Compound, Case, Method, Result
the gas-phase ligand exchange InH(CH3)2 + AlH3 → InH2(CH3) + AlH2(CH3), -, ωB97X-D3(BJ), "length of the first reactant's indium–carbon bond undergoing reaction 2.15 Å; Mayer bond order of the first reactant's reacting indium–carbon bond 1.02; Hirshfeld charge of In in the first reactant 0.55 e; Al–H interatomic distance for the bond undergoing reaction in the second reactant 1.59 Å; Mayer bond order (MBO) of the reactive Al–H bond in the second reactant 0.95; q(Al) (Hirshfeld, second reactant) 0.49 e"
the reactant complex of the gas-phase protolysis In(CH3)2Cl + HCl → In(CH3)Cl2 + CH4, singlet, ωB97X-D3(BJ), length of the In–C bond that is cleaved in the reaction 2.12 Å; MBO of the In–C bond that breaks in the reaction 1.08; length of the H–Cl bond that is cleaved in the reaction 1.31 Å; MBO of the H–Cl bond that breaks in the reaction 0.87; distance between the In and Cl atoms that become bonded in the reaction 2.89 Å; Mayer bond order of the new In–Cl bond made by the reaction 0.26